Calculated properties

Formula & Symmetry & System & Theory & Remark & Result \\
\hline
MgCuP & P6$_3$mc, hexagonal & (11-20) surface plane, 5.9 Å thick film & r2SCAN & doubtful: the cells may differ in a second way, such as a distortion that only some of them made, so their differences needn't come from the stated change & ionization potential (IP) 4.8 eV \\
ordered Hf$_{0.2}$Zr$_{0.8}$Zn & P4/mmm, tetragonal & (110) surface plane, 4.6 Å thick film & PBEsol & doubtful: this method may have relaxed the cell to another structure than the given one & workfunction 4.2 eV \\
MgHfZr$_6$ & P4/mmm, tetragonal & - & HSE06 & - & D(E) averaged from about 0.4 eV below to about 0.4 eV above E$_F$ 0.944 states/eV per atom \\
Nb$_2$B$_3$ & Cmcm, orthorhombic & (001) surface plane, 6.2 Å thick film & PET-OMat-S (machine-learned potential) & - & γ$_{surf}$ 3.1 J/m² \\
Sr$_2$SeBr$_2$ & - & sulfur at the bromine position in a sheet, 1/14 substitution & PBEsol & - & computed largest E$_g$ near the Fermi energy 2.970 eV; computed HOMO-LUMO gap 0.313 eV \\
Co3PdNi2 & P4/mmm & (101) surface, 9.8 Å film & PBEsol & - & D(E) averaged from about 0.2 eV below to about 0.2 eV above E$_F$ 1.332 states/eV per atom; near-E$_F$ spin polarization -76.85 %; maximum atom-resolved spin moment 1.945 μB \\
Pd$_2$CuAl & I4/mmm, tetragonal & (100) surface plane, 10.0 Å thick film & MS0 & - & D(E) averaged from about 0.2 eV below to about 0.2 eV above E$_F$ 0.356 states/eV per atom \\
Zr$_2$Te & C2/m, monoclinic & (100) surface plane, 22.8 Å thick film & HSE06 & doubtful: it includes the strain energy of another functional's geometry & γ$_{surf}$ 0.9 J/m² \\
Au$_3$Cu$_{13}$ & Amm2, orthorhombic & - & HSE06 & - & D(E) averaged from about 0.4 eV below to about 0.4 eV above E$_F$ 0.226 states/eV per atom \\
ordered Cd$_{0.2}$Hg$_{0.4}$Zn$_{0.4}$Se & I-4m2, tetragonal & - & PET-OMat-S (machine-learned potential) & - & volume per atom 28 Å³/atom \\
ordered Mg$_{0.5}$Hg$_{0.25}$Zn$_{0.25}$Se$_{0.75}$S$_{0.25}$ & Cm, monoclinic & - & PET-OMat-S (machine-learned potential) & - & polycrystalline transverse sound velocity 1.985 km/s; Debye temperature from elastic constants 223.8 K \\
Ga4AlAsSb4 & Cm & (010) surface, 4.3 Å film & HSE06 & - & computed E$_g$^dir 1.984 eV \\
InAlTe3 & P21/c & - & r2SCAN & - & lattice parameter along the a axis 7.516 angstrom; b-axis lattice constant 8.244 angstrom; c 13.48 angstrom; ρ 4.977 g/cm3; average nearest-neighbor distance ⟨d$_{NN}$⟩ 2.665 angstrom; ∠(a, c) of the conventional cell 123.0 degrees \\
Ti$_3$SiC & Pnma, orthorhombic & (001) surface plane, 17.6 Å thick film & PET-OMAD-S (machine-learned potential) & - & γ$_{surf}$ 2.3 J/m² \\
MgZnRhO$_4$ & Imma, orthorhombic & iron at the rhodium position, 1/4 substitution & PBEsol & - & D(E) averaged from about 0.4 eV below to about 0.4 eV above E$_F$ 0.516 states/eV per atom; near-E$_F$ spin polarization -31.60 %; M$_{tot}$ per cell 4.164 μB; maximum atom-resolved spin moment 1.827 μB \\
InAg$_8$Te$_6$ & P1, triclinic & far configuration & PET-OMAD-S (machine-learned potential) & doubtful: the cells may differ in a second way, such as a distortion that only some of them made, so their differences needn't come from the stated change & defect–defect interaction energy (negative if attractive) 0.005 eV \\